Simulation summary

[HSE] W3TaN4 (space group Pmm2, No. 25), Sn dopant on a W site (site 2 of 3), 1 in 12 (remark: doubtful: the cell isn't fully relaxed): density of states within about 0.4 eV of the Fermi energy = 0.221 states/eV per atom